{"formula": "bare Ru(0001)", "case": "surface Ru atom (bonded to 9 Ru, and to Mo of the adsorbate; level with the adsorbate-free surface's top heavy atom; one of 2 alike) beside intact adsorbed Mo(C6H6)2, coverage 0.99 per nm²", "xc": "RPBE ΔSCF on r²SCAN+rVV10 geometries", "remark": "its lab check passed, but had no case like this; partly dissociated, with a bond stretched by over 18%; at best metastable, as a reacted form is lower", "core-level Ru 3d5/2 binding energy (from the Fermi level, calibrated to one measured line) [eV]": 279.69, "core-level Ru 3d5/2 binding-energy shift (relative to the substrate's own line) [eV]": -0.31}